{"formula": "methylated amorphous SiO₂ with 2.8 × 10¹⁴ Si-CH₃/cm² and 1.4 × 10¹⁴ OH/cm² (SiOCH model)", "case": "reaction O-H* + Si(NCO)4 → O-Si(NCO)3* + HNCO at a full inhibitor layer of (dimethylamino)trimethylsilane (bound by SiMe3(NMe2) + H* → SiC3H9* + C2H7N; 0.7 per nm²), 1.45 nm² supercell", "xc": "optB88-vdW//r2SCAN+rVV10", "remark": "not checked against measurements; one patch of a glass that a learned potential made; the slab may have a lower form", "transition-state level, with the zero of energy at the separated reactants [eV]": 0.87, "activation energy Ea referenced to the adsorbed state [eV]": 1.84, "inhibitor-induced shift in transition-state energy (inhibited minus uninhibited surface, each at its best site) [eV]": 0.49, "E(adsorbed products) − E(separated reactants) [eV]": -0.86, "energy of the separated products relative to the separated reactants [eV]": -0.40}
{"formula": "bare W(110) surface", "case": "reaction [C6H6N]* + Hf(MeCp)2Me2 → Me* + [C6H6N]Hf(MeCp)2Me* (Hf(MeCp)2Me2 = dimethylbis(methylcyclopentadienyl)hafnium) at a full inhibitor layer of aniline (bound by aniline → C6H6N* + ½ H2; 2.7 per nm²), 1.48 nm² supercell", "xc": "r2SCAN+rVV10", "remark": "not checked against measurements", "transition-state level, with the zero of energy at the separated reactants [eV]": 0.19, "activation energy Ea referenced to the adsorbed state [eV]": 1.08, "E(adsorbed products) − E(separated reactants) [eV]": -1.07}
{"formula": "bare Cu(111) surface", "case": "reaction [C2H3O2]* + CoCp(CO)2 → [C2H3O2]Co(C5H5)(CO)* + CO (CoCp(CO)2 = dicarbonyl(cyclopentadienyl)cobalt) at a full inhibitor layer of acetic acid (bound by AcOH → C2H3O2* + ½ H2; 6.7 per nm²), less one molecule per cell,, 1.48 nm² supercell", "xc": "optB88-vdW//r2SCAN+rVV10", "remark": "not checked against measurements; its electronic state is in doubt", "transition-state level, with the zero of energy at the separated reactants [eV]": 1.02, "activation energy Ea referenced to the adsorbed state [eV]": 1.80}
{"formula": "bare Ru(0001) surface", "case": "reaction [C8H17O3P]H* + HfCp(NMe2)3 → [C8H17O3P]Hf(C5H5)(NMe2)2* + HNMe2 (HfCp(NMe2)3 = (cyclopentadienyl)tris(dimethylamido)hafnium) at a full inhibitor layer of octylphosphonic acid (bound by OctPO3H2 → PC8H18O3* + ½ H2; 5.7 per nm²), less one molecule per cell,, 1.57 nm² supercell", "xc": "r2SCAN+rVV10", "remark": "not checked against measurements; from a constrained structure, not a true saddle; the reference layer relaxed to a lower form", "transition-state level, with the zero of energy at the separated reactants [eV]": 5.92, "activation energy Ea referenced to the adsorbed state [eV]": 6.66}
{"formula": "amorphous HfO₂ with 6.7 OH per 100 Å² of surface", "case": "reaction O-H* + HfCl4 → O-HfCl3* + HCl at a full inhibitor layer of pinacolborane (bound by HBpin + H* → BC6H12O2* + H2; 3.3 per nm²), 1.19 nm² supercell", "xc": "HSE06-D3(BJ)//r2SCAN+rVV10", "remark": "not checked against measurements; from a constrained structure, not a true saddle; one patch of a glass that a learned potential made; the true top may be higher", "transition-state level, with the zero of energy at the separated reactants [eV]": 1.46, "activation energy Ea referenced to the adsorbed state [eV]": 1.97, "inhibitor-induced shift in transition-state energy (inhibited minus uninhibited surface, each at its best site) [eV]": 3.22}
{"formula": "clean (100)-oriented TiN surface", "case": "reaction [C3H4F3S]* + Ru(tmm)(CO)3 → [C3H4F3S]Ru(tmm)(CO)2* + CO (Ru(tmm)(CO)3 = tricarbonyl(trimethylenemethane)ruthenium) at a full inhibitor layer of CF3C2H4SH (bound by CF3C2H4SH → C3H4SF3* + ½ H2; 5.6 per nm²), less one molecule per cell,, 1.78 nm² supercell", "xc": "r2SCAN+rVV10", "remark": "not checked against measurements; from a constrained structure, not a true saddle", "transition-state level, with the zero of energy at the separated reactants [eV]": 3.98}
{"formula": "hydroxylated monoclinic ZrO₂(-111) facet bearing 4.5 bridging OH groups per square nanometer", "case": "reaction O-H* + MoO2(acac)2 → O-MoO2(acac)* + Hacac (MoO2(acac)2 = bis(acetylacetonato)dioxomolybdenum), 1.33 nm² supercell", "xc": "r2SCAN+rVV10", "remark": "this method missed its lab check on barriers", "transition-state level, with the zero of energy at the separated reactants [eV]": -1.19}
{"formula": "amorphous Si3N4 with 4.3 NH2 and 4.3 NH per nm², carrying the product of N-H* + MoCp2H2 → N-MoH2(C5H5)* + CpH", "case": "reaction MoH2(C5H5)* + H2 → MoH3(C5H5)* + H* (with that H on an atom that held the fragment), 1.16 nm² supercell", "xc": "ωB97M-V//r2SCAN+rVV10", "remark": "not checked against measurements; its edge-sharing tetrahedra may be unusually reactive; one patch of a glass that a learned potential made; the slab has a lower form", "transition-state level, with the zero of energy at the separated reactants [eV]": 0.64, "E(adsorbed products) − E(separated reactants) [eV]": -0.16}